Compound  Symmetry  System  Method  Remark  Result  measured
V6MoRu  P4/mmm  Ta substituting for V (site 1 of 3), 1 in 24  GGA-PBEsol  -  DOS within ~0.4 eV of EF 1.005 states/eV per atom  -
Y3Pt2AgIn3  P-62m  (10-10) facet, 6.7 Å film  TM  -  calculated band-gap energy 0.00 eV  -
C6NH6Br3  P21/m  -  SevenNet-l3i5+D3(BJ) (machine-learned potential)  -  formation energy per atom -0.20 eV atom⁻¹  -
Rh3Co7  Amm2  (010) surface, 12.8 Å film  LDA  -  DOS within ~0.2 eV of EF 1.259 states/eV per atom; DOS spin polarization near EF -31.90 %; highest spin magnetic moment among all atomic sites 1.964 μ_B  -
full-Heusler DyPd2Pb  -  -  HSE06  -  total magnetic moment per atom 1.28 μ_B/atom  -
ordered Ti2Ge0.5Si0.5  P4/mcc  (101) facet, 9.6 Å film  HSE06  -  DOS within ~0.2 eV of EF 0.443 states/eV per atom  -
WTi3O8  Pmm2  neutral vacant oxygen site (Vac_{O}) (site 4 of 6), 24-atom cell  r²SCAN  -  average outward movement of the atoms coordinating the defect site -0.134 angstrom; maximum atomic displacement in the host lattice 0.313 angstrom  -
Nb3S4  P-3m1  molybdenum incorporated on the niobium sublattice (Mo_{Nb}) (site 1 of 2), 1 in 12  optB88-vdW  doubtful: it includes the strain energy of another functional's geometry  substitution energy 1.27 eV  -
NiAu2Zn2  C2/m  (001) facet, 15.9 Å film  PBEsol+DMFT  -  largest screened d-shell local moment in the paramagnetic phase 0.129 μ_B; largest instantaneous d-shell moment m_inst 0.937 μ_B; quasiparticle mass enhancement 1/Z 1.308  -
HgSnAs2  I-42d  neutral arsenic-on-mercury antisite defect (As_{Hg}), 32-atom cell, from the pure elements  LDA  doubtful: it includes the strain energy of another functional's geometry  defect formation enthalpy ΔHf 1.28 eV  -
MnTeMoO6  P21212  isolated sheet, 2 layers  HSE03  not the ground state  electron affinity χ 4.72 eV  -
Ga2NAs  R3m  neutral vacant arsenic site (Vac_{As}), 28-atom cell, from the pure elements  LDA  doubtful: it includes the strain energy of another functional's geometry  defect formation enthalpy ΔHf 0.47 eV  -
Pd2AgCu3  -  thin (101)-oriented layer, about 8 Å thick ({310} on the underlying cubic axes), with Li for the outermost Cu  GGA-PBEsol  -  DOS within ~0.2 eV of EF 0.360 states/eV per atom  -
ScNi2Ag  P4/mmm  -  r2SCAN+rVV10  -  DOS within ~0.4 eV of EF 0.412 states/eV per atom  -
ordered In0.5Ga0.5S0.5Se0.5  P3m1  -  PBEsol+D3(BJ)  -  electron band mass 0.15 m0  -
Sc2InS  R-3m  (11-20) facet, 7.1 Å film  HISS  -  DOS within ~0.2 eV of EF 0.495 states/eV per atom  -
AlBiSe  -  lead incorporated on the bismuth sublattice (Pb_{Bi}) in a sheet, 1 in 12  WC  -  vacuum work function 3.90 eV  -
Bi2PoSe2  R3m  sheet, 1 layer  HISS  -  electron band mass 0.09 m0  -
LaPd5Al2  I4/mmm  (100) surface, 8.3 Å film  GGA-PBEsol  -  DOS within ~0.2 eV of EF 0.468 states/eV per atom  -
In4GaAlSb6  P3m1  -  GGA-PBEsol  -  formation energy per atom -0.07 eV atom⁻¹  -
SrZn3  C2/m  lithium incorporated on the zinc sublattice (Li_{Zn}) (site 3 of 3), 1 in 27  r²SCAN  -  substitution energy 0.17 eV  -
Fe7GaAl4  P-3m1  -  PBEsol+SOC  -  DOS within ~0.4 eV of EF 0.828 states/eV per atom; highest spin magnetic moment among all atomic sites 2.147 μ_B; largest single-atom μ_orb (magnitude) 0.050 μ_B  -
Hf5Nb3CN7  Pm  -  GGA-PBEsol  -  DOS within ~0.4 eV of EF 0.377 states/eV per atom  -
Bi2Se3  P21/m  (100) facet, 7.2 Å film  HSEsol  -  calculated minimum direct band gap 1.666 eV  bulk Bi2Se3 (tetradymite, R-3m): band gap 0.27 eV (298 K)
HfAs  Cmcm  (001) surface, 4.4 Å film  HSE06  doubtful  calculated minimum direct band gap 0.773 eV  -
LaZrSi  P4/nmm  (100) facet, 4.3 Å film  PET-MAD-S 1.6 (machine-learned potential)  -  surface formation energy 1.27 J m-2  -
KLiMgO2  C2/m  -  MACE-MPA-0+D3(BJ) (machine-learned potential)  without LO-TO splitting  maximum zone-center phonon frequency (no LO-TO splitting) 594 cm-1  -
Nb2GaC MAX phase  P63/mmc  Mg substituting for Nb, 1 in 16  GGA-PBEsol  -  DOS within ~0.4 eV of EF 0.377 states/eV per atom  -
Ag2O3  Fdd2  (110) facet, 12.1 Å film  r²SCAN  -  mean nearest-neighbour (NN) spacing 1.984 angstrom; film thickness t from the outermost nuclear positions 11.11 angstrom; shortest interatomic distance 1.948 angstrom  -
BaIr2GaSn  P4/nmm  (100) facet, 4.4 Å film  r2SCAN+SOC  doubtful  vacuum work function 2.86 eV  -
Nb3Se2  -  isolated sheet  r²SCAN  doubtful  DOS within ~0.4 eV of EF 0.413 states/eV per atom  -
Co2AlSi2  P-3m1  molybdenum incorporated on the cobalt sublattice (Mo_{Co}), 1 in 12  HSE06  -  DOS within ~0.4 eV of EF 0.261 states/eV per atom  -